Calculated properties

Crystal  Symmetry  System  Method  Remark  Result
gaseous ZrCl(OH)3  -  -  PBE0-D3(BJ)  -  d_Zr-Cl (central atom-ligand bond) 2.382 Å; d_Zr-O (central atom-ligand bond) 1.912 Å; partial charge on the central Zr from IAO population analysis 1.61 e; QTAIM atomic charge q(Zr) at the central atom 2.63 e
phosphorus at the Σ13 (31-40)[0001] symmetric tilt boundary of hexagonal close-packed Ru  -  solute in its most stable interstitial site, area per solute 0.83 nm²  DFT (r2SCAN)  this method missed its lab check  energy of the segregated solute minus that of the solute on a substitutional site in bulk Ru -1.43 eV
pristine C54 TiSi2(001)  -  surface Ti atom (bonded to 8 Si, and to Cl of the adsorbate; level with the adsorbate-free surface's top heavy atom; one of 3 alike) beside intact adsorbed Si2Cl6, adsorbate coverage of 0.64 per nm²  RPBE ΔSCF on r²SCAN+rVV10 geometries  its lab check passed, but had no case like this; the thin slab distorts; the surface is metastable, as it has a lower form; partly dissociated, with a bond stretched by over 18%; at best metastable, as a reacted form is lower; a bond of the surface opens  ΔEB(Ti 2p3/2) relative to the substrate line 0.54 eV
neutral F atom interacting with a neutral Hf atom in vacuum  -  lowest state found, head-on (180° c.m. scattering), c.m. energies  scalar-relativistic Hartree-Fock  not checked against measurements  turning-point distance for a collision energy of 300 eV 0.691 Å; turning-point distance for a collision energy of 1000 eV 0.4905 Å; turning-point distance for a collision energy of 3000 eV 0.3353 Å
Si36F8O68 model of FSG (SiOF) containing 7 atom % F  -  reaction Si-O + H2 → Si-H + H-O of one molecule with one Si-O bond, at one typical 1.62 Å bond of the attacked SiO4 unit, leaving O shared by 2 Si with a bond angle of 150°, transition-state values  r²SCAN+rVV10  the glass is a bond-switching model  net Bader charge of the silicon atom under attack 3.22 e; partial charge (Bader) on the leaving O -1.52 e; QTAIM charge of the molecule's attacking H atom -0.58 e; Bader charge q(H) of the transferred atom 0.54 e
GaAs (F-43m) with Mg on 6.25% of the Ga sites (1.4×10²¹ cm⁻³)  -  periodic array of neutral dopants, at the undoped r2SCAN lattice, no spin-orbit coupling  HSE06 on r²SCAN geometries  not checked against measurements  Ω_cell × rms hole–dopant matrix element Mkk′ for k and k′ 0.78 Å⁻¹ apart at 0.29 eV from the band edge 50 eV Å³
interstitial H2O (molecular or as 2 OH) in amorphous InGaZnO4 quenched at 3 K/ps  -  charge 0, as two hydroxyls, with O bonded to Ga at 1.91 Å, Zn at 2.01 Å, Zn at 2.09 Å, and O bonded to Ga at 2.01 Å, In at 2.26 Å  DFT (r2SCAN)  a learned potential made the glass  maximum harmonic wavenumber ν̃_max of the defect atoms, host held fixed 3657 cm-1; mean atoms-in-molecules (AIM) charge of that oxygen -1.29 e
terbium-doped HfO2, monoclinic P21/c polymorph, 12.5% cation-site substitution, 3.12% of O sites vacant as compensation  -  zero external stress, random alloy modelled by one Hf28Tb4O62 SQS  r²SCAN+rVV10  -  effective CN of Tb 6.6; average first-shell bond length of Tb 2.295 Å; effective CN of Hf 6.5; average first-shell bond length of Hf 2.121 Å; effective CN of O 3.4; average first-shell bond length of O 2.134 Å
gas-phase dissociative electron attachment e⁻ + ZnEt(OtBu) → Zn(OtBu)⁻ + C2H5  -  -  ωB97M-V//ωB97X-D3(BJ)  not checked against measurements  0 K thermochemical threshold energy 1.27 eV
As dangling bond (backed by one As, one Ga and one In) with S in place of the As near the interface of Al2O3 on As-terminated In0.5Ga0.5As(001)  -  0.9 Å into the In0.5Ga0.5As from its upper (001) interface with Al2O3, arsenic-terminated (interface 1)  HISS  one site in one model; a metastable level in HSE06; the same calculation in HSE06 missed its lab check  trap energy ET − EV for the 0/-1 transition, with respect to the In0.5Ga0.5As valence band 0.84 eV
H-passivated Si(001)-(2×1) with −3.0% biaxial in-plane strain  -  reaction H* + H* → H2(g) (recombinative desorption) at neighbouring atoms of two dimers in one row (Si-H and Si-H), cell cross-section 2.22 nm² parallel to the surface  rev-vdW-DF2//r²SCAN+rVV10  r2SCAN+rVV10 missed its lab check on barriers  forward activation energy 2.11 eV; reverse barrier height with respect to the products in their adsorbed state -0.09 eV; max(Ej − Ei) over all states i and later states j of the reaction path, including the desorbed state 2.28 eV
3C-silicon carbide  No. 216  Er at the C position, 1E20 defects/cm3 of charge +3, Er shifted off its lattice site (interstitial-like, adjacent vacancy), phonon scattering by carriers not included  r²SCAN + T-matrix and Boltzmann transport  this method missed its lab check on dopants that give free carriers; the defect's scattering is probably a little low  average phonon-defect scattering rate at 2 THz 41 ns⁻¹; average phonon-defect scattering rate at 3 THz 54 ns⁻¹; average phonon-defect scattering rate at 4 THz 290 ns⁻¹; average phonon-defect scattering rate at 6 THz 84 ns⁻¹; average phonon-defect scattering rate at 8 THz 220 ns⁻¹; average phonon-defect scattering rate at 12 THz 180 ns⁻¹
gas-phase dissociative ionization e⁻ + Mo(EtCp)(CO)2(NO) → Mo(EtCp)(CO)2 + NO⁺ + 2 e⁻  -  -  r²SCAN-D4//ωB97X-D3(BJ)  not checked against measurements  0 K thermochemical threshold energy 13.36 eV
amorphous indium gallium zinc oxide with an atomic ratio of In:Ga:Zn = 1:2:1  -  O atom (neighbours Ga at 1.91 Å (which has 4 O), Ga at 1.95 Å (4 O), In at 2.23 Å (5 O), In at 2.30 Å (4 O); 2.88 Å from the defect) at an O vacancy (charge +1; the missing O was bonded to 3 In and 1 Ga; nearest metals In at 2.4 Å, In at 2.4 Å, In at 2.6 Å, Ga at 2.9 Å and Zn at 3.1 Å)  DFT (r2SCAN)  not checked against measurements; a learned potential made the glass; it may ionize in a larger cell; this form is never the stable one in HSE06  ¹⁷O a_iso -131 MHz; ¹⁷O hyperfine coupling Axx (smallest-magnitude principal value) -118 MHz; intermediate-magnitude principal value of the ¹⁷O hyperfine tensor -119 MHz; ¹⁷O hyperfine principal value (largest in magnitude) -156 MHz
β-gallia  -  Li-Li pair (Li_Ga–Li_Ga), most favourable atomic arrangement for each defect charge  DD-r²SCAN  not checked against measurements  lowest principal elastic dipole moment at charge 0 (positive sign: defect expands the lattice) -5.9 eV; intermediate eigenvalue of the elastic dipole tensor in charge state 0 (positive for lattice expansion) 5.0 eV; largest principal value of the elastic dipole tensor in charge state 0 (positive for lattice expansion) 20.1 eV
pseudomorphic Ir on Pt(110)  -  -  DFT-PBEsol  the same calculation in r2SCAN+rVV10 missed its lab check on wetting  layer 1 addition energy per atom, relative to the equilibrium bulk metal (negative: wets) 0.72 eV; film growth energy per atom for monolayer 2, referenced to the relaxed bulk metal 0.02 eV; film growth energy per atom for monolayer 3, referenced to the relaxed bulk metal 0.11 eV; energy per unit area to cover the bare substrate with one monolayer taken from the bulk metal 1.06 J m⁻²; binding energy per atom of the first monolayer relative to free atoms (positive = bound) 7.66 eV; energy per atom to bury the first monolayer beneath the top substrate layer -0.44 eV
reaction HCNH(g) + e⁻ → HCN⁺(g) + H⁻(g) + e⁻  -  parent molecule: iminomethyl radical  B2GP-PLYP-D3(BJ)//ωB97X-D3(BJ)  not checked against measurements  0 K thermochemical threshold energy 13.72 eV
amorphous In-Ga-Zn oxide (In:Ga:Zn = 1:1:2)  -  O atom (bonded to 1 In, 1 Ga and 1 Zn; 3.29 Å from the defect) at an O vacancy (charge +2; the missing O was bonded to 1 Ga and 2 Zn; nearest metals Zn at 1.9 Å, Zn at 2.1 Å, Ga at 2.6 Å, Ga at 3.1 Å and Zn at 3.2 Å)  LAK on r²SCAN geometries  such values missed their lab check; a learned potential made the glass  C_Q(¹⁷O) 5.66 MHz
SiF2(ads) on Ir(111)  -  -  r²SCAN+rVV10//rev-vdW-DF2  the same calculation in rev-vdW-DF2 missed its lab check on binding energies  harmonic-oscillator adsorption free energy at 10 Pa, 200 °C -2.49 eV; harmonic-oscillator adsorption free energy at 10 Pa, 300 °C -2.23 eV; harmonic-oscillator adsorption free energy at 10 Pa, 400 °C -1.98 eV
O-terminated TiN(111) (1 ML of O on the sites of the next N layer, with H on one third of the O atoms)  -  surface Ti atom (bonded to 3 O, and to 2 O of the adsorbate; 0.8 Å above the adsorbate-free surface's top heavy atom) beside reacted O3 (split into O (on Ti) and O2 (on Ti)), adsorbate coverage of 1.08 per nm²  r²SCAN ΔSCF on r²SCAN+rVV10 geometries  its lab check passed, but had no case like this; an idealized termination; its calibration, in a metal, may not carry over; other products may be lower  Ti 2p3/2 binding energy (referenced to the Fermi level, calibrated to one measured line) 456.10 eV
gas-phase dissociative attachment (e + HN3 → NH⁻ + N2)  -  parent molecule: hydrazoic acid  ωB97M-V//ωB97X-D3(BJ)  not checked against measurements  0 K thermochemical threshold energy 0.31 eV
dissociative electron attachment to gas-phase SiF3Cl yielding SiF3⁻ + Cl  -  -  r²SCAN-D4//ωB97X-D3(BJ)  not checked against measurements  0 K thermochemical threshold energy 2.77 eV
surface reaction CHCHC(C)O(ads) + O(ads) → CCHC(C)O(ads) + OH(ads) on Mo(321)  -  -  r²SCAN+rVV10//rev-vdW-DF2  not checked against measurements  reaction energy with each species adsorbed separately 0.44 eV
amorphous indium gallium oxide with an atomic In:Ga ratio of 1:1  -  O atom (of a hydroxyl; neighbours Ga at 1.90 Å (which has 4 O), In at 2.28 Å (6 O), In at 2.56 Å (7 O); H at 0.979 Å; 0.98 Å from the defect) at interstitial H (charge +1; as a hydroxyl; nearest metals Ga at 2.4 Å, In at 2.7 Å, Ga at 3.0 Å, Ga at 3.0 Å and In at 3.1 Å), spectral broadening 1 eV, measured ZnO peak used as the energy calibration standard  r²SCAN with half a core hole  such values missed their lab check; a learned potential made the glass  O K-edge absorption threshold (taken at a cross-section of 0.25 Mb) 533.84 eV; O K-edge XAS centroid (528–548 eV) 540.15 eV; O K-edge NEXAFS peak position (1st of 3) 535.4 eV; O K-edge absorption peak energy (2nd of 3 peaks) 538.5 eV; energy of the 3rd of 3 peaks in the O K-edge XAS spectrum 541.8 eV
amorphous InGaZnO4 with an amorphous SiO2 overlayer  -  Ga atom (bonded to 5 O at 1.86 to 2.12 Å; 5.2 Å into the amorphous InGaZnO4 from the interface) in a stack  HSE06 ΔSCF  atoms' shifts narrowly missed their lab check; one small model of the interface  ΔBE(Ga 2p) vs. the amorphous InGaZnO4 interior mean 0.01 eV
O_i in a-In-Ga-Zn-O (In:Ga:Zn = 1:1:4)  -  at a site where it rests at charge 0 as a peroxide ion, with O bonded to Zn at 1.94 Å, Zn at 1.94 Å, In at 2.54 Å, and O bonded to In at 2.12 Å, Zn at 2.21 Å  DFT (r2SCAN)  a learned potential made the glass; not checked against measurements, and a related check on crystals missed; a single hole may be bound too weakly; one site in one model; a lower form of another sort isn't counted  effective electron correlation energy (U) -0.69 eV
hydroxylated monoclinic ZrO2(-111), with 4.5 bridging OH per nm²  -  N atom (in C6H18N3Zr; bonded to 2 C and Zr, and to Zr of the surface; one of 2 alike) of the adsorbed product of the step O-H* + Zr(NMe2)4 → O-Zr(NMe2)3* + HNMe2, coverage 0.75 per nm²  r²SCAN ΔSCF on r²SCAN+rVV10 geometries  its lab check passed, but had no case like this; the product may have lower forms  N 1s core-electron binding energy (CEBE) from the adsorbate-free substrate's vacuum level on a scale anchored to one measured line 402.61 eV
B- and P-doped silica glass with B:P:Si = 3:2:14 (simulated as Si28B6P4O75)  -  reaction Si-O + H2O → Si-OH + H-O of one molecule with one Si-O bond, one representative site, d(Si–O) = 1.62 Å, ∠Si–O–Si = 143°, attacked Si bound to 4 O, leaving O to 2 Si  r²SCAN+rVV10  the glass is a bond-switching model; rough, as the saddle's unstable mode wasn't resolved  zero-point energy correction to the transition-state energy relative to the free gas and the empty glass 0.06 eV
wurtzite AlN with Mg on 16.7% of the cation sites and Ti on 16.7% of the cation sites  -  (0001) film at 0% biaxial strain, one quasi-random Al32Mg8Ti8N48 cell  DFT (r2SCAN)  not checked against measurements  static dielectric constant in the c-plane, strain-clamped 9.35; static dielectric tensor component ε33 at fixed strain 11.68
dissociative attachment process e + AlF3 → F⁻ + AlF2 in the gas phase  -  -  CCSD(T)//ωB97X-D3(BJ)  not checked against measurements  0 K thermochemical threshold energy 3.35 eV
the gas-phase reaction Lu(OiPr)3 → Lu(OH)(OiPr)2 + propene  -  -  PBE0-D3(BJ)  not checked against measurements  one-step enthalpic barrier at 298 K 268.7 kJ mol⁻¹; entropy change from reactants to transition state at 298 K and 1 bar, one step -14 J/(mol K)
regular Si-O bonding site near the all-amorphous interface of ZrO2 on SiO2  -  1.4 Å into the amorphous SiO2 from interface 1, total charge 0, reaction: Si-O + H2 → Si-H + H-O  hybrid DFT (HSE06)  one path at one site in one model; not checked against measurements  forward reaction barrier 3.99 eV